1. HgSi2O4 (#156), (0001) surface: r²SCAN surface energy γ 0.02 J/m²
2. Co10GeB3 (#225), (1 1 1) surface: r²SCAN work function 4.48 eV
3. Ca2MgPt7P3 (#119): r²SCAN crystallographic density Dx 11.88 g/cm^3, decomposition energy ΔEd (compound minus competing phases) -65 meV per atom, atomisation energy per atom 5.32 eV atom⁻¹, density of states at the Fermi level 0.27 per eV per atom
4. Rb2Ir2Pt2GeSiAs2 (C2): PBEsol shear modulus G 35 GPa, E 87 GPa
5. Hg3BeS4 (I-42m): r²SCAN net magnetization 0.00 μB/atom
6. Ta(SeO3)F3 (#148): r2SCAN+rVV10 net magnetization 0.00 μB/atom
7. La3SiTe2 (#15), (1 3 1) surface: r2SCAN+rVV10 work function 3.07 eV
8. calcite CaCO3 (R-3c): HSE06 calculated VBM–CBM gap 7.13 eV